Simulation summary

Q: What does SevenNet-0 (machine-learned potential) give for B3 In2 N9 Sc3 Y1 (P31m, No. 157)?
A: The enthalpy of formation is -0.8 eV atom⁻¹.

Q: What does r2SCAN+D3(BJ) give for Bi1 Sb1 Se1 Te2 (C2/m, No. 12) ((100) plane strained biaxially by -0.8%)?
A: The longest Sb–X distance (X = first-shell neighbor) is 3.059 Å and the out-of-plane strain normal to (100) is 0.834 %.